At the r2SCAN level, Hg substituting for In in InBP2 (R3m) (1 in 7) (remark: doubtful: it includes the strain energy of another functional's geometry) shows a substitutional energy of 0.8 eV. At the LDA level, TiN(001) surface (18.9-Å-thick slab) shows an average DOS within approximately ±0.2 eV of the Fermi level of 0.395 states/eV per atom. According to PBEsol, RuO2(100) surface (No. 136) (6.7-Å-thick slab) has a surface energy of 1.7 J m-2. According to r2SCAN, the neutral Ta vacancy (V_Ta) (4-fold site) in Ta5Ge3 (No. 69) (calculated in a cell of 32 atoms) has an average DOS within approximately ±0.4 eV of the Fermi level of 0.346 states/eV per atom.